| Crystal | System | Functional | Remark | Initial-state oxygen 1s core-electron binding energy minus its mean value in the film without defects [eV] | Initial-state chemical shift of the O 1s XPS binding energy from the same atom's defect-free value [eV] |
|---|---|---|---|---|---|
| amorphous InGaZnO$_4$ | O atom (bonded to 1 In and 2 Ga; 2.68 Å from the defect) at an O vacancy (charge +2; the missing O was bonded to 1 In, 1 Ga and 1 Zn; nearest metals Ga at 2.3 Å, In at 2.5 Å, Zn at 2.7 Å, Ga at 2.7 Å and Ga at 3.2 Å) | r²SCAN | not checked against measurements; a learned potential made the glass; without the cell's charged background, about 0.2 eV higher per unit of positive charge; with the core hole its sign may differ | 0.34 | 0.48 |